Calculated properties

Pb2CdS3 (space group Immm) by hybrid DFT (HSE06) => formation energy -0.58 eV per atom